Computed values

N on O's site near the interface of amorphous Al2O3 on amorphous InGa3Zn2O8, 1.2 Å into the amorphous Al2O3 from interface 1, at a site bonded to 2 Al + 1 Ga, Fermi level at the VBM of amorphous InGa3Zn2O8, against N2 molecules and O2 molecules | DFT-HSE06 (remark: one site in one model; includes a wider rearrangement of the stack; not converged with the cell's size; not checked against measurements) | ΔE$_{f}$, charge state +5 -2.61 eV
Ni(CH3N(CH3)CH2CHN(CH3)CH3)Cl2 adsorbed on Ni/Si-terminated NiSi(010) (axes b < a < c) | optB88-vdW//rev-vdW-DF2 (remark: the same calculation in rev-vdW-DF2 missed its lab check; some starts fell apart, so it may be short-lived) | formation energy referenced to solid Ni and gas-phase CH$_{4}$, NH$_{3}$, HCl and H$_{2}$ 2.25 eV
OH adsorbed on Al/Rh-terminated RhAl(110) precovered with 8.9 O per nm², 1.01 nm² cell | RPBE//rev-vdW-DF2 (remark: the same calculation in rev-vdW-DF2 missed its lab check on clean surfaces; the surface itself rearranges; may include a further rebuilding of the surface) | formation energy relative to H$_{2}$O(g) and H$_{2}$(g) -0.63 eV | shift in adsorption energy vs. the clean surface (positive if weaker) -0.45 eV
C_i near the SiO$_{2}$/4H-SiC(0001) and (000-1) interfaces (structure model 3), 0.9 Å into the amorphous SiO2 from interface 1, the Si face, (0001), of 4H-SiC against SiO2, bonded to 1 C + 1 H at charge +2, bonded to 1 C + 1 H + 1 Si at charge -2, Fermi level at the VBM of 4H-SiC, against graphite | DFT-r2SCAN (remark: one site in one model; the defect moves or rebonds away from this site; not checked against measurements) | ΔE$_{f}$, charge state +2 0.60 eV | ΔE$_{f}$, charge state +1 0.59 eV | ΔE$_{f}$, charge state 0 1.15 eV | ΔE$_{f}$, charge state -1 4.08 eV | ΔE$_{f}$, charge state -2 7.38 eV